{"formula": "IrIBr6", "sg": "C2/m, monoclinic", "xc": "r²SCAN+rVV10", "density of states at the Fermi level with spin-orbit coupling [per eV per atom]": 0.67}